## Mn$_{2}$Ir [Pnma], double counting: fixed, kelvin: 600
PBEsol+DMFT at 600 K with a fixed double counting, paramagnetic results
paramagnet's gap by DMFT: 0.0 eV
paramagnet's largest lasting local moment along one axis by DMFT: 3.4 μB
largest instantaneous local moment along one axis by DMFT: 3.64 μB

## Sc2IrO6 [P42/mnm]
DFT (r2SCAN) results
largest atomic moment: 1.10 μB
magnetisation: 0.00 T
lead of parallel spins over the best other order: -67 meV per magnetic atom